At the r²SCAN level, O at an interstitial site in Ni$_3$Al (Pm-3m, No. 221) (most stable position, O coordination: 4 Ni + 2 Al, O source: O$_2$(g)) (remark: not checked against measurements; run without spin, though r2SCAN would give the crystal moments) shows a solution energy E$_{sol}$ excluding zero-point energy of -0.41 eV and an E$_{sol}$ (with ZPE) of -0.38 eV.
According to PBE0-D3(BJ) on r²SCAN+rVV10 geometries, one CO molecule in amorphous SiO2 of ordinary density, built by bond switching (at one cell's lowest site, centred 2.78 Å from the nearest atom of the undisturbed glass, closest contact C to O 2.89 Å) (remark: not checked against measurements; the glass is a bond-switching model) has a solution energy E$_{sol}$ (gas-phase reference, negative = bound) of -0.29 eV.
According to RPBE on r²SCAN geometries, Cu interstitial in a-W$_4$N (initially placed in the largest voids and relaxed, averaged over sites) (remark: not checked against measurements; a learned potential made the glass; the glass settled further at some sites) has an E$_{sol}$ vs. bulk Cu of 1.24 eV.
According to PBEsol on r²SCAN geometries, an extra Cu atom in fluorosilicate glass (SiOF) with 7% F (charge -1, Fermi level at mid-gap, mean over cells' lowest sites) (remark: not checked against measurements; the glass is a bond-switching model) has an E$_{sol}$ vs. bulk Cu of 4.61 eV and a solution energy relative to an isolated Cu atom of 0.54 eV.